gaseous PtO(OH)2, name: dihydroxooxoplatinum | binary-encounter-Bethe (BEB) theory on G0W0 levels//ωB97X-D3(BJ) (remark: not checked against measurements) | Maxwellian EII rate coefficient at kT_e = 2 eV 2.2e-16 m³/s | Maxwellian EII rate coefficient at kT_e = 3 eV 1.9e-15 m³/s | Maxwellian EII rate coefficient at kT_e = 5 eV 1.3e-14 m³/s | Maxwellian EII rate coefficient at kT_e = 10 eV 7.2e-14 m³/s
the reaction Ni(CO)4* → Ni(CO)3* + CO* on Al/Ni-terminated NiAl(110) precovered with 2.1 C2H5 per nm², 0.94 nm² cell | rev-vdW-DF2 (remark: this method missed its lab check on clean surfaces' barriers; the clean surface was searched harder than the layer; no saddle was found on the path; the clean surface's value is doubtful) | shift in the gas-referenced energy maximum of the proposed path relative to the clean surface 0.10 eV